Calculated properties

r²SCAN on HSE06 geometries run on diamond cubic Si, Fe interstitial defect neighboring a H interstitial defect (Fe_i–H_i), charge +2, spin 3/2, about Cs symmetry, nucleus: Fe with 10 Si at 2.42 to 2.81 Å, part of the defect and with the most spin finished: local spin population from Voronoi analysis = 2.544 electrons
HSE06 run on monoclinic HfO2, C-for-O substitution neighboring a F-for-O substitution (CO–FO), charge 0, spin 1/2, on the O site with 4 Hf at a mean 2.20 Å and the O site with 3 Hf at a mean 2.08 Å, about C1 symmetry, nucleus: Hf with 5 O at 2.02 to 2.27 Å, 1 C at 2.19 Å and 1 F at 2.34 Å, 2.19 Å from the atom with the most spin (remark: this charge is never the stable one) finished: local spin population from Voronoi analysis = 0.028 electrons, s-projected spin magnetization within the atom's PAW sphere = 0.001 electrons, integrated p spin density inside the atomic PAW sphere = 0.002 electrons, d-orbital spin population in the atom's PAW sphere = 0.020 electrons
HSE06 run on 4H-SiC, O-for-C substitution neighboring a C monovacancy (OC–VC), 4H polytype, charge +1, spin 1/2, on the hexagonal site of C and the quasi-cubic site of C, about Cs symmetry, nucleus: Si with 4 C at 1.88 to 1.93 Å, 3.12 Å from the atom with the most spin, mean of 2 alike finished: local spin population from Voronoi analysis = 0.006 electrons, integrated p spin density inside the atomic PAW sphere = 0.002 electrons, d-orbital spin population in the atom's PAW sphere = 0.001 electrons
DD-PBE0 on HSE06 geometries run on α-quartz SiO2 in P3_221, No. 154, Cr-for-Si substitution (CrSi), charge +1, spin 1/2, about C2 symmetry, nucleus: Si with 4 O at 1.59 to 1.67 Å, 3.17 Å from the atom with the most spin, mean of 2 alike finished: local spin population from Voronoi analysis = 0.002 electrons
r²SCAN on HSE06 geometries run on β-Si3N4, Si monovacancy neighboring an O interstitial defect (V_Si–O_i), charge -3, spin 1/2, about Cs symmetry, nucleus: Si with 4 N at 1.73 to 1.75 Å, 2.86 Å from the atom with the most spin finished: local spin population from Voronoi analysis = 0.001 electrons
HSE06 run on baddeleyite (ZrO2), Ti-for-Zr substitution (TiZr), charge -2, spin 1, about C1 symmetry, nucleus: Ti with 7 O at 2.15 to 2.35 Å, part of the defect and with the most spin finished: local spin population from Voronoi analysis = 1.582 electrons, s-projected spin magnetization within the atom's PAW sphere = 0.008 electrons, integrated p spin density inside the atomic PAW sphere = 0.011 electrons, d-orbital spin population in the atom's PAW sphere = 1.483 electrons
HSE06 run on zinc-blende Si0.5Ge0.5, germanium–silicon divacancy (VGe–VSi), an ordered alloy, charge +1, spin 1/2, about Cs symmetry, nucleus: Si with 3 Ge at 2.39 to 2.40 Å, with the most spin finished: local spin population from Voronoi analysis = 0.459 electrons, s-projected spin magnetization within the atom's PAW sphere = 0.033 electrons, integrated p spin density inside the atomic PAW sphere = 0.147 electrons, d-orbital spin population in the atom's PAW sphere = -0.001 electrons
PBEsol on HSE06 geometries run on Si2N2O in Cmc2_1, No. 36, Fe-for-Si substitution (FeSi), charge -2, spin 2, about C1 symmetry, nucleus: Si with 1 O at 1.65 Å and 3 N at 1.65 to 1.75 Å, 3.06 Å from the atom with the most spin finished: local spin population from Voronoi analysis = 0.013 electrons
r²SCAN on HSE06 geometries run on ZnGaInO4 in P2/m, No. 10, Al-for-Ga substitution neighboring a Ga monovacancy (AlGa–VGa), Ga and Zn ordered in rows, charge -2, spin 1/2, about Cs symmetry, nucleus: Zn with 5 O at 1.99 to 2.08 Å, 2.08 Å from the atom with the most spin, mean of 2 alike finished: local spin population from Voronoi analysis = -0.001 electrons